{"formula": "Ta2MoO8", "sg": "No. 35", "case": "at 5 GPa", "xc": "HSE06@PBE", "computed band gap E_g [eV]": 3.01}
{"formula": "LuSF", "sg": "No. 166", "xc": "DFT (PBEsol)", "static k value": 14.9}
{"formula": "AlB4N5", "sg": "No. 119", "xc": "GFN1-xTB (tight binding)", "remark": "doubtful", "electron effective mass [m0]": 2.21}
{"formula": "As3N5", "sg": "No. 15", "case": "at 5 GPa", "xc": "PET-OMAD-S+D3(BJ) (machine-learned potential)", "V/N [Å³/atom]": 14.2}
{"formula": "ScGa5B2N8", "sg": "No. 156", "xc": "TM", "remark": "doubtful: the cell isn't fully relaxed", "computed direct band gap [eV]": 2.144}
{"formula": "W4Cr9", "sg": "No. 166", "case": "biaxially strained by -2.4% in the (0001) plane, cell otherwise fixed", "xc": "hybrid DFT (HSE06)", "computed band gap E_g [eV]": 0.00}
{"formula": "IrNi3Ag6Al2", "sg": "P3m1", "xc": "TM", "density of electronic states g(E) within roughly 0.4 eV on either side of the Fermi level [states/eV per atom]": 0.601}
{"formula": "Co2NiSn", "sg": "No. 123", "case": "using the Co2NiGa cell parameters", "xc": "PBEsol+SOC", "density of electronic states g(E) within roughly 0.2 eV on either side of the Fermi level [states/eV per atom]": 1.240, "maximum local spin moment [μ_B]": 0.974, "largest orbital moment magnitude on any atom [μ_B]": 0.059}
{"formula": "Sc3Ti3FeBiSb", "sg": "No. 189", "xc": "DFT (PBEsol)", "enthalpy of formation [eV per atom]": -0.48}
{"formula": "C4H15B11Br6Pb", "sg": "No. 2", "xc": "PBEsol+D3(BJ)", "electron effective mass [m0]": 1.01}
{"formula": "NpAsTe", "sg": "No. 129", "xc": "PBEsol+SOC", "magnetic moment [μ_B/atom]": 1.06}
{"formula": "CoPt3Al12", "sg": "No. 123", "case": "ε_biax = -1.5% in the (001) plane", "xc": "DFT (PBEsol)", "remark": "doubtful", "ΔE vs. the undeformed cell [meV per atom]": 6.092}
{"formula": "Zn5HgSe3Te3", "sg": "No. 156", "xc": "DFT (r2SCAN)", "remark": "doubtful: it includes the strain energy of another functional's geometry", "enthalpy of formation [eV per atom]": -0.58}
{"formula": "TiCo3Al2", "sg": "No. 123", "xc": "BLYP", "magnetic moment [μ_B/atom]": 0.07}
{"formula": "Bi2S2Se", "sg": "No. 160", "xc": "rev-vdW-DF2", "lowest zone-centre optic mode frequency (negative when imaginary) [cm⁻¹]": 40.41}
{"formula": "TaTiW4", "sg": "C2/m", "case": "+1.6% uniaxial strain along [010]", "xc": "DFT (r2SCAN)", "a [angstrom]": 10.12, "lattice parameter b [angstrom]": 3.229, "length of lattice vector c [angstrom]": 6.329, "D_calc [g/cm^3]": 16.31, "average nearest-neighbor distance [angstrom]": 2.735, "distance from titanium to the closest atom in its first coordination shell [angstrom]": 2.793}
{"formula": "Cs2KAg3O6", "sg": "No. 12", "xc": "DFT (r2SCAN)", "computed band gap E_g [eV]": 0.95}
{"formula": "Cd3Zn5S4Se4", "sg": "No. 156", "xc": "hybrid DFT (HSE06)", "V/N [Å³/atom]": 23.6}
{"formula": "Cs3AuGe4", "sg": "Pmmn", "case": "+1.2% biaxial strain in the (001) plane", "xc": "DFT (r2SCAN)", "remark": "doubtful", "reciprocal of the direction-averaged inverse hole effective mass [m0]": 0.460}
{"formula": "BaLa2O4", "sg": "No. 227", "xc": "DFT (r2SCAN)", "V/N [Å³/atom]": 20.6}
{"formula": "HfFe2Ge", "sg": "No. 225", "xc": "DFT (r2SCAN)", "reciprocal of the direction-averaged inverse hole effective mass [m0]": 0.316, "G_Hill [GPa]": 127.2, "Young's modulus (Voigt–Reuss–Hill average) [GPa]": 319.9, "single-crystal elastic constant C11 [GPa]": 397.6, "single-crystal elastic constant C12 [GPa]": 130.7}
{"formula": "Cs3TlF4", "sg": "R3m", "xc": "DFT (r2SCAN)", "enthalpy of formation [eV per atom]": -2.64}
{"formula": "NbSn2Te3SSe2", "sg": "No. 8", "xc": "optB88-vdW", "density of electronic states g(E) within roughly 0.2 eV on either side of the Fermi level [states/eV per atom]": 0.483}
{"formula": "Al2CuAgO4", "sg": "P-6m2", "xc": "DFT (PBEsol)", "G_Hill [GPa]": 70.81, "Young's modulus (Voigt–Reuss–Hill average) [GPa]": 187.4, "single-crystal elastic constant C11 [GPa]": 302.9, "single-crystal elastic constant C12 [GPa]": 82.04, "single-crystal elastic constant C13 [GPa]": 82.94}